Computed values

According to hybrid DFT (HSE06), W dopant on the interfacial Ti site of the TiSi(101)/Si(001) contact (1.69×10¹⁴/cm²) (remark: an idealized interface; the same calculation in r2SCAN failed its lab check) has a bulk-to-interface segregation energy ΔE_seg (TiSi bulk reference) of -0.13 eV and a dopant-induced shift of the electron Schottky barrier of -0.10 eV.

At the DFT (r2SCAN) level, Cl_i at the Ti(0001)/4H-SiC(0001) interface (3.05×10¹⁴/cm²) (remark: the contact is strongly strained; a lone dopant may differ; an idealized interface; this method failed its lab check on Si and Ge) shows an E_seg (bulk 4H-SiC → interface) of -10.21 eV, an impurity energy at the interface relative to the Ti interior of -0.21 eV and an E_bulk(impurity in Ti) − E_bulk(impurity in 4H-SiC) of -10.00 eV.

At the hybrid DFT (HSE06) level, SiO2/4H-SiC(0001) interface with Ga on the Si site (1.74×10¹⁴/cm²) (remark: an idealized interface; this method failed its lab check) shows an E_seg (bulk 4H-SiC → interface) of -0.25 eV.

According to hybrid DFT (HSE06), Sb in place of Ge at the interface of Al(001) on Ge(001) (1.55×10¹⁴ per cm²) (remark: the reference site may not be converged; an idealized interface; the same calculation in r2SCAN failed its lab check) has an impurity energy at the interface relative to the Ge interior of -0.94 eV.

According to DFT (r2SCAN), Pt in place of Sc at the interface of Sc3Si5(11-20) on Si(001) (0.56×10¹⁴ per cm²) (remark: another sort of site lies lower; an idealized interface; this method failed its lab check) has a bulk-to-interface segregation energy ΔE_seg (Sc3Si5 bulk reference) of -0.92 eV and a dopant-induced shift of the electron Schottky barrier of 0.03 eV.

At the DFT (r2SCAN) level, Cl as an interstitial at the interface of SiO2 on Si(110), abrupt model (0.8×10¹⁴ per cm²) (remark: another sort of site lies lower; a nearly equal site gives another shift; an idealized interface; this method failed its lab check) shows an impurity energy at the interface relative to the Si interior of -2.43 eV and a ΔV_dopant (electron energy, SiO2 − Si) of 0.14 eV.

At the DFT (r2SCAN) level, Ti dopant on the interfacial Ni site of the NiSi(100)/Si(111) contact (0.65×10¹⁴/cm²) (remark: another sort of site lies lower; the contact is strongly strained; an idealized interface; this method failed its lab check) shows a bulk-to-interface segregation energy ΔE_seg (NiSi bulk reference) of -0.56 eV.

According to DFT (r2SCAN), NiSi(101)/Si(111) contact with In dopant atoms on interfacial Si sites (1.95×10¹⁴/cm²) (remark: an idealized interface; this method failed its lab check) has an impurity energy at the interface relative to the Si interior of -1.45 eV, a bulk-to-interface segregation energy ΔE_seg (NiSi bulk reference) of -1.07 eV, a site energy inside NiSi with respect to that inside Si of -0.37 eV and a dopant-induced shift of the electron Schottky barrier of 0.10 eV.

According to DFT (r2SCAN), TiSi(010)/Si(110) contact with B dopant atoms on interfacial Si sites (0.8×10¹⁴/cm²) (remark: the contact is strongly strained; the reference site may not be converged; an idealized interface; this method failed its lab check) has an impurity energy at the interface relative to the Si interior of -1.20 eV and a bulk-to-interface segregation energy ΔE_seg (TiSi bulk reference) of -0.62 eV.

According to hybrid DFT (HSE06), interfacial H interstitial in the graded model of SiO2 on Si(110) (1.59×10¹⁴/cm²) (remark: another sort of site lies lower; an idealized interface; this method failed its lab check) has an impurity energy at the interface relative to the Si interior of -0.81 eV and a ΔV_dopant (electron energy, SiO2 − Si) of -0.13 eV.

At the DFT (r2SCAN) level, In incorporated on Al or Ga sites at the AlN/GaN(0001) heterojunction interface (2.85×10¹⁴/cm²) shows a bulk-to-interface segregation energy ΔE_seg (GaN bulk reference) of -0.13 eV, a bulk-to-interface segregation energy ΔE_seg (AlN bulk reference) of 0.00 eV and a dopant energy in bulk AlN relative to bulk GaN of -0.12 eV.

At the DFT (r2SCAN) level, interfacial O impurity on an carbon lattice site, TiC(111) on 4H-SiC(0001) (0.76×10¹⁴/cm²) (remark: an idealized interface; this method failed its lab check on Si and Ge) shows an E_seg (bulk 4H-SiC → interface) of -4.58 eV, a bulk-to-interface segregation energy ΔE_seg (TiC bulk reference) of 0.62 eV and a dopant-induced shift of the electron Schottky barrier of 0.00 eV.